Computed values

Crystal  System  Method  Remark  Result
a-Al2O3 (7.2 OH/nm²)  reaction O-H* + WF6 → O-WF5* + HF at a full inhibitor layer of aniline (bound by aniline + OH* → C6H6N* + H2O; 4.5 per nm²), less one molecule per cell,, 1.11 nm² supercell, gas pressure 10 Pa  transition-state theory on r²SCAN+rVV10  not checked against measurements; from a constrained structure, not a true saddle; one patch of a glass that a learned potential made; other bonds change too; the slab has a lower form; the true top may be higher; with estimated vibrations  log10 of the net rate per site in s⁻¹, ignoring competing reactions (250 °C) -8.9; log10 of the net rate per site in s⁻¹, ignoring competing reactions (400 °C) -7.1; log10 of the net rate per site in s⁻¹, ignoring competing reactions (550 °C) -5.9
clean molybdenum (110) surface  reaction [C2H5S]* + Mo(CO)6 → [C2H5S]Mo(CO)5* + CO at a full inhibitor layer of ethanethiol (bound by EtSH → C2H5S* + ½ H2; 5.9 per nm²), less one molecule per cell,, 1.54 nm² supercell, gas pressure 10 Pa  transition-state theory on r²SCAN+rVV10  not checked against measurements; from a constrained structure, not a true saddle; the separated products may be too high; with estimated vibrations  log10 of the net rate per site in s⁻¹, ignoring competing reactions (150 °C) -10.1; log10 of the net rate per site in s⁻¹, ignoring competing reactions (250 °C) -8.6; log10 of the net rate per site in s⁻¹, ignoring competing reactions (350 °C) -7.5
bare TiN(100)  reaction [C6H6N]* + MoCp2H2 → H* + [C6H6N]MoH(C5H5)2 (MoCp2H2 = bis(cyclopentadienyl)dihydridomolybdenum) at a full inhibitor layer of aniline (bound by aniline → C6H6N* + ½ H2; 4.5 per nm²), 1.78 nm² cell, gas at 10 Pa  transition-state theory on r²SCAN+rVV10  not checked against measurements; from a constrained structure, not a true saddle; its electronic state is in doubt; the final products' energy is unknown; with estimated vibrations  log10 of the net rate per site in s⁻¹, ignoring competing reactions (150 °C) -54.4; log10 of the net rate per site in s⁻¹, ignoring competing reactions (250 °C) -44.2; log10 of the net rate per site in s⁻¹, ignoring competing reactions (350 °C) -37.2
clean ruthenium (0001) surface  reaction RuO4 → RuO3* + O* at a full inhibitor layer of trichloro(propyl)silane (bound by Si(nPr)Cl3 → SiC3H7Cl* + 2 Cl*; 1.3 per nm²), 1.57 nm² supercell, gas pressure 10 Pa  transition-state theory on r²SCAN+rVV10  not checked against measurements; from a constrained structure, not a true saddle; other bonds change too; with estimated vibrations  log10 of the net rate per site in s⁻¹, ignoring competing reactions (150 °C) 4.3; log10 of the net rate per site in s⁻¹, ignoring competing reactions (250 °C) 4.3; log10 of the net rate per site in s⁻¹, ignoring competing reactions (350 °C) 4.2
methylated a-SiO2 slab modeling SiOCH, bearing 2.8 Si-CH3 groups and 1.4 OH groups per nm²  reaction O-H* + SiMe(NMe2)3 → O-SiMe(NMe2)2* + HNMe2 (SiMe(NMe2)3 = tris(dimethylamino)(methyl)silane), 1.45 nm² supercell, gas pressure 10 Pa  transition-state theory on r²SCAN+rVV10  this method missed its lab check on sticking probabilities; one patch of a glass that a learned potential made; the slab may have a lower form  log10 of the net rate per site in s⁻¹, ignoring competing reactions (150 °C) -2.0; log10 of the net rate per site in s⁻¹, ignoring competing reactions (250 °C) -2.4; log10 of the net rate per site in s⁻¹, ignoring competing reactions (350 °C) -2.6; log10 of the net rate per site in s⁻¹, ignoring competing reactions (450 °C) -2.7
a-HfO2 (6.7 OH/nm²)  reaction O-H* + Ru(EtCp)2 → O-Ru(EtCp)* + EtCpH (Ru(EtCp)2 = bis(ethylcyclopentadienyl)ruthenium) at a full inhibitor layer of ethanol (bound by EtOH + OH* → C2H5O* + H2O; 5.9 per nm²), 1.19 nm² supercell, gas pressure 10 Pa  transition-state theory on HSE06-D3(BJ)//r²SCAN+rVV10  not checked against measurements; from a constrained structure, not a true saddle; one patch of a glass that a learned potential made; the final products' energy is unknown; with estimated vibrations  log10 of the net rate per site in s⁻¹, ignoring competing reactions (150 °C) -78.4; log10 of the net rate per site in s⁻¹, ignoring competing reactions (250 °C) -63.8; log10 of the net rate per site in s⁻¹, ignoring competing reactions (350 °C) -53.8
amorphous Si3N4 with 4.3 NH2 and 4.3 NH per nm², carrying the product of N-H* + Mo(NtBu)2(NMe2)2 → N-Mo(NtBu)2(NMe2)* + HNMe2  reaction Mo(NtBu)2(NMe2)* + H2 → MoH(NtBu)2* + HNMe2, 2.33 nm² cell, gas at 10 Pa  transition-state theory on optB88-vdW//r²SCAN+rVV10  not checked against measurements; its edge-sharing tetrahedra may be unusually reactive; one patch of a glass that a learned potential made; the adsorbed and transition states count from slightly different forms of the surface; the reference surface relaxed to a lower form; the slab has a lower form  log10 of the net rate per site in s⁻¹, ignoring competing reactions (150 °C) -14.4; log10 of the net rate per site in s⁻¹, ignoring competing reactions (250 °C) -11.3; log10 of the net rate per site in s⁻¹, ignoring competing reactions (350 °C) -9.1; log10 of the net rate per site in s⁻¹, ignoring competing reactions (450 °C) -7.5
clean copper (111) surface  reaction HfCp(NMe2)3 → Hf(C5H5)(NMe2)2* + NMe2* (HfCp(NMe2)3 = (cyclopentadienyl)tris(dimethylamido)hafnium) at a full inhibitor layer of diethyl sulfide (bound by Et2S → C4H9S* + ½ H2; 2.7 per nm²), less one molecule per cell,, 1.48 nm² supercell, gas pressure 10 Pa  transition-state theory on optB88-vdW//r²SCAN+rVV10  not checked against measurements; an unconfirmed saddle; the inhibitors move aside, over an unknown barrier; the product can fall back, so it assumes a further step that takes 1 s; with estimated vibrations  log10 of the net rate per site in s⁻¹, ignoring competing reactions (150 °C) -21.5; log10 of the net rate per site in s⁻¹, ignoring competing reactions (250 °C) -20.7; log10 of the net rate per site in s⁻¹, ignoring competing reactions (350 °C) -20.1
amorphous Ta2O5 with 4.7 OH per nm²  reaction O-H* + Hf(MeCp)2Me2 → O-Hf(MeCp)2Me* + CH4 (Hf(MeCp)2Me2 = dimethylbis(methylcyclopentadienyl)hafnium), 1.27 nm² cell, gas at 10 Pa  transition-state theory on optB88-vdW//r²SCAN+rVV10  r2SCAN+rVV10 missed its lab check on sticking probabilities; one patch of a glass that a learned potential made; the saddle covers only part of the step; the slab has a lower form  log10 of the net rate per site in s⁻¹, ignoring competing reactions (150 °C) 4.1; log10 of the net rate per site in s⁻¹, ignoring competing reactions (250 °C) 4.1; log10 of the net rate per site in s⁻¹, ignoring competing reactions (350 °C) 4.0; log10 of the net rate per site in s⁻¹, ignoring competing reactions (450 °C) 4.0
clean tungsten (110) surface  reaction [S]* + ZrCl4 → Cl* + [S]ZrCl3* at a full inhibitor layer of butanethiol (bound by BuSH → C4H9* + S* + ½ H2; 2.7 per nm²), 1.48 nm² supercell, gas pressure 10 Pa  transition-state theory on r²SCAN+rVV10  not checked against measurements; no saddle was found; the product can fall back, so it assumes a further step that takes 1 s; the products lie above the transition state; with estimated vibrations  log10 of the net rate per site in s⁻¹, ignoring competing reactions (150 °C) -6.0; log10 of the net rate per site in s⁻¹, ignoring competing reactions (250 °C) -7.5; log10 of the net rate per site in s⁻¹, ignoring competing reactions (350 °C) -8.5
Cu2O(100) with bridging OH at an areal density of 5.6/nm², standing in for copper's native oxide  reaction O-H* + MoOF4 → O-MoOF3* + HF, 1.43 nm² supercell, gas pressure 10 Pa  transition-state theory on rev-vdW-DF2//r²SCAN+rVV10  this method missed its lab check on sticking probabilities; a lower path may exist; an electron probably moves on adsorption  log10 of the net rate per site in s⁻¹, ignoring competing reactions (150 °C) 4.1; log10 of the net rate per site in s⁻¹, ignoring competing reactions (250 °C) 4.1; log10 of the net rate per site in s⁻¹, ignoring competing reactions (350 °C) 3.8; log10 of the net rate per site in s⁻¹, ignoring competing reactions (450 °C) 3.4
AlN(0001) with 0.75 ML NH2 + 0.25 ML NH3 on the surface Al atoms  reaction N-H* + Ru(PhEt)(Et-chd) → N-Ru(Et-chd)(PhEt·H)* (Ru(PhEt)(Et-chd) = (1-ethyl-1,4-cyclohexadiene)(ethylbenzene)ruthenium), 1.00 nm² supercell, gas pressure 10 Pa  transition-state theory on r²SCAN+rVV10  this method missed its lab check on sticking probabilities; a lower path may exist; crowded by its periodic images; includes a surface proton's move; the polar slab has an unscreened field; the product can fall back, so it assumes a further step that takes 1 s; with estimated vibrations  log10 of the net rate per site in s⁻¹, ignoring competing reactions (150 °C) -30.2; log10 of the net rate per site in s⁻¹, ignoring competing reactions (250 °C) -26.4; log10 of the net rate per site in s⁻¹, ignoring competing reactions (350 °C) -24.8; log10 of the net rate per site in s⁻¹, ignoring competing reactions (450 °C) -23.7
a-TiO2 (4.1 OH/nm²)  reaction O-H* + TiCl4 → O-TiCl3* + HCl at a full inhibitor layer of bis(dimethylamino)dimethylsilane (bound by SiMe2(NMe2)2 + H* → SiC4H12N* + C2H7N; 2.0 per nm²), 1.46 nm² supercell, gas pressure 10 Pa  transition-state theory on HSE06-D3(BJ)//r²SCAN+rVV10  not checked against measurements; from a constrained structure, not a true saddle; one patch of a glass that a learned potential made; the products lie above the transition state; with estimated vibrations  log10 of the net rate per site in s⁻¹, ignoring competing reactions (150 °C) -0.3; log10 of the net rate per site in s⁻¹, ignoring competing reactions (250 °C) 0.2; log10 of the net rate per site in s⁻¹, ignoring competing reactions (350 °C) 0.6